Si(111):H (one H per top-layer Si), reaction Si-H* + Si2Cl6 → Si-Si(SiCl3)Cl2* + HCl (ligand exchange on a hydrogen-ended surface; SiCl3 = trichlorosilyl), periodic cell with a 1.15 nm² cross section / transition-state theory on HSE06-D3(BJ)//r²SCAN+rVV10 with a ωB97M-V cluster correction (remark: not checked against measurements) / lg(r/s⁻¹) per vacant site for reaction from the gas phase at 100 °C and 1 Torr -29.4 / lg(r/s⁻¹) per vacant site for reaction from the gas phase at 200 °C and 1 Torr -23.1 / lg(r/s⁻¹) per vacant site for reaction from the gas phase at 300 °C and 1 Torr -18.9 / lg(r/s⁻¹) per vacant site for reaction from the gas phase at 400 °C and 1 Torr -15.9 / log10 surface reaction rate constant (s⁻¹, from the adsorbed state, 100 °C) -22.8 / log10 surface reaction rate constant (s⁻¹, from the adsorbed state, 200 °C) -15.3
slab of Si$_{0.5}$Ge$_{0.5}$(100) with OH and H bonded to the Si and Ge atoms of each dimer, respectively, on alternating sides of the row, etch step (*Ge)(*GeH)(*Si)Si(OH) + HF(g) → (*Ge)(*GeH)(*Si)SiF + H2O(g) (HF replacing OH), central Si, starting bonds to O/Si/Ge/Ge = 1.66/2.36/2.40/2.47 Å, dissociation of the 1.66 Å bond, 1.22 nm² per cell / transition-state theory on HSE06-D3(BJ)//r²SCAN+rVV10 (remark: r2SCAN+rVV10 missed its lab check on barriers; one random arrangement of the alloy) / log10 of the rate of passage through the TS in s⁻¹ per free site from the gas-phase reactant at 1 Torr and 25 °C -7.5 / log10 of the rate of passage through the TS in s⁻¹ per free site from the gas-phase reactant at 1 Torr and 250 °C -3.3 / log10 of the rate of passage through the TS in s⁻¹ per free site from the gas-phase reactant at 1 Torr and 600 °C -1.1 / log10 of the elementary-step rate constant in s⁻¹ from the adsorbed state at T = 25 °C -7.4 / log10 of the elementary-step rate constant in s⁻¹ from the adsorbed state at T = 250 °C 1.0 / log10 of the elementary-step rate constant in s⁻¹ from the adsorbed state at T = 600 °C 5.5
bare α-quartz SiO2(0001), closed by siloxane bridges, etch step (*O)4Si + H2O(g) → (*O)3Si(OH) + *OH (H2O breaking the Si-O back bond), 1.44 nm² cell / transition-state theory on HSE06-D3(BJ)//r²SCAN+rVV10 (remark: r2SCAN+rVV10 missed its lab check on barriers; a higher saddle may lie on the way) / log10 of the rate of passage through the TS in s⁻¹ per free site from the gas-phase reactant at 1 Torr and 25 °C -38.7 / log10 of the rate of passage through the TS in s⁻¹ per free site from the gas-phase reactant at 1 Torr and 250 °C -21.5 / log10 of the rate of passage through the TS in s⁻¹ per free site from the gas-phase reactant at 1 Torr and 600 °C -12.3 / log10 of the elementary-step rate constant in s⁻¹ from the adsorbed state at T = 25 °C -32.9 / log10 of the elementary-step rate constant in s⁻¹ from the adsorbed state at T = 250 °C -14.9
bare monoclinic HfO2(-111), etch step CH3Cl(g) → CH3 (on 1 O) + Cl (on 1 Hf) (CH3Cl breaking its C-Cl bond), 1.31 nm² cell / transition-state theory on r²SCAN+rVV10 (remark: not checked against measurements) / lg(r/s⁻¹) per free surface site at 250 °C, starting from the gas at a pressure of 1 Torr -3.5 / lg(r/s⁻¹) per free surface site at 600 °C, starting from the gas at a pressure of 1 Torr -1.3 / log10 k$_{ads}$→TS (s⁻¹) at 25 °C, adsorbed state as reactant -8.9 / log10 k$_{ads}$→TS (s⁻¹) at 250 °C, adsorbed state as reactant 0.3 / log10 k$_{ads}$→TS (s⁻¹) at 600 °C, adsorbed state as reactant 5.3
clean (001) surface of silicon with 2×1 periodicity, reaction AsH3(g) → AsH2* + H* (dissociative adsorption; AsH2 goes to the Ga atom and H to the Si atom) at the two atoms of one dimer (bare Si and bare Ga), 2.36 nm² slab cell / transition-state theory on RPBE//r²SCAN+rVV10 (remark: r2SCAN+rVV10 missed its lab check on barriers; a lower path may exist) / log rate (base 10, s⁻¹ per free site) with the gas at 1 Torr as the initial state, at 400 °C -0.4 / log rate (base 10, s⁻¹ per free site) with the gas at 1 Torr as the initial state, at 600 °C 0.5 / log rate (base 10, s⁻¹ per free site) with the gas at 1 Torr as the initial state, at 800 °C 1.1 / log rate (base 10, s⁻¹ per free site) with the gas at 1 Torr as the initial state, at 1000 °C 1.5
clean germanium (001) 2×1 surface under an equibiaxial in-plane strain of −3.0%, reaction Si2H6(g) → Si2H5* + H* (dissociative adsorption) at the two atoms of one dimer (bare Ge and bare Ge), 2.41 nm² slab cell / transition-state theory on RPBE//r²SCAN+rVV10 (remark: r2SCAN+rVV10 missed its lab check on barriers) / log rate (base 10, s⁻¹ per free site) with the gas at 1 Torr as the initial state, at 300 °C -6.1 / log rate (base 10, s⁻¹ per free site) with the gas at 1 Torr as the initial state, at 400 °C -5.0 / log rate (base 10, s⁻¹ per free site) with the gas at 1 Torr as the initial state, at 500 °C -4.1
4H-SiC(0001):H, reaction Al(CH3)3(g) + H* → Al(CH3)2* + CH4(g) (exchange with a surface group; the two bonds swap partners) at a surface Si atom, 0.98 nm² slab cell / transition-state theory on ωB97M-V//r²SCAN+rVV10 (remark: not checked against measurements) / log rate (base 10, s⁻¹ per free site) with the gas at 1 Torr as the initial state, at 1100 °C -5.7 / log rate (base 10, s⁻¹ per free site) with the gas at 1 Torr as the initial state, at 1350 °C -4.7 / log rate (base 10, s⁻¹ per free site) with the gas at 1 Torr as the initial state, at 1600 °C -4.0 / log10 k$_{ads}$→TS (k in s⁻¹) at 1100 °C 4.0 / log10 k$_{ads}$→TS (k in s⁻¹) at 1350 °C 5.1
β-Si3N4(0001) with 6.0 F and 6.0 NH per nm², etch step (*N)2(*NH)SiF + CHF3(g) → (*N)2SiF2···*NH(CHF2) (CHF3 adding across the Si-N back bond (to *NH)), 1.50 nm² cell / transition-state theory on HSE06-D3(BJ)//r²SCAN+rVV10 with a CCSD(T) cluster correction (remark: r2SCAN+rVV10 missed its lab check on barriers) / log10 of the rate of passage through the TS in s⁻¹ per free site from the gas-phase reactant at 1 Torr and 25 °C -64.9 / log10 of the rate of passage through the TS in s⁻¹ per free site from the gas-phase reactant at 1 Torr and 250 °C -37.0 / log10 of the rate of passage through the TS in s⁻¹ per free site from the gas-phase reactant at 1 Torr and 600 °C -22.0 / log10 of the elementary-step rate constant in s⁻¹ from the adsorbed state at T = 25 °C -57.1 / log10 of the elementary-step rate constant in s⁻¹ from the adsorbed state at T = 250 °C -28.0